Computed values

formula & symmetry & case & theory & remark & density of states at the Fermi level [states/(eV atom)] \\
\hline
ScAl & #221 & free-standing 1.26 nm diameter [111] nanowire, 38 atoms per unit cell, composition Al$_{19}$Sc$_{19}$ & PBEsol on rescaled r2SCAN geometries & partly reconstructed from the ideal cut; functionals differ widely on its moments & 1.19 \\
Ta & #229 & randomly placed Ru atoms on Ta sites, c = 3.0/100 per lattice site & LDA on PBEsol geometries & - & 1.1 \\
TiSi$_{2}$ & #70 & randomly placed S atoms on Si sites, concentration 9% on the silicon sublattice, 6.2 per 100 sites overall & GGA-PBEsol & - & 0.26 \\
Cu & #225 & randomly placed Re atoms on Cu sites, c = 12.0/100 per lattice site & GGA-PBEsol & - & 0.48 \\
Pt$_{2}$Si & #139 & free-standing 1.22 nm thick (112) film, 6-layer slab & r²SCAN & - & 0.264 \\